{"formula": "a-Ga-Zn-O (cation ratio Ga:Zn = 2:1)", "case": "Ga atom (bonded to 4 O; 3.06 Å from the defect) at an O vacancy (charge 0; the missing O was bonded to 2 Ga and 1 Zn; nearest metals Ga at 1.4 Å, Ga at 1.7 Å, Zn at 2.3 Å, Ga at 3.1 Å and Ga at 3.1 Å)", "xc": "HSE06 on r²SCAN geometries", "remark": "such values missed their lab check; a learned potential made the glass", "quadrupole coupling C_Q of ⁷¹Ga [MHz]": 8.5}
{"formula": "amorphous phase of In-Ga-Zn-O with 1:4:1 cation stoichiometry", "case": "Ga atom (bonded to 4 O at 1.80 to 1.90 Å) (the lower in coupling of 2 such), pristine structure from quench run 8", "xc": "HSE06 on r²SCAN geometries", "remark": "such values missed their lab check; a learned potential made the glass", "quadrupole coupling C_Q of ⁷¹Ga [MHz]": -20.1}
{"formula": "a-In-Ga-O (cation ratio In:Ga = 1:5)", "case": "Ga atom (bonded to 4 O; 2.90 Å from the defect) at an O vacancy holding two H (charge 0; as two H on metals; the missing O was bonded to 1 In and 2 Ga; nearest metals Ga at 1.6 Å, Ga at 2.1 Å, In at 2.4 Å, Ga at 3.2 Å and Ga at 3.6 Å)", "xc": "r2SCAN", "remark": "such values missed their lab check; a learned potential made the glass", "quadrupole coupling C_Q of ⁷¹Ga [MHz]": 22.6, "field-gradient asymmetry η": 0.44}
{"formula": "amorphous Ga-Zn oxide (Ga:Zn = 5:1)", "case": "Ga atom (bonded to 4 O; 2.73 Å from the defect) at interstitial H (charge -1; as a hydroxyl; nearest metals Ga at 2.4 Å, Zn at 2.5 Å, Zn at 2.5 Å, Ga at 2.6 Å and Ga at 2.7 Å)", "xc": "LAK on r²SCAN geometries", "remark": "such values missed their lab check; a learned potential made the glass; metals trap two of the electrons; includes a lasting rearrangement of the glass", "quadrupole coupling C_Q of ⁷¹Ga [MHz]": 14.3}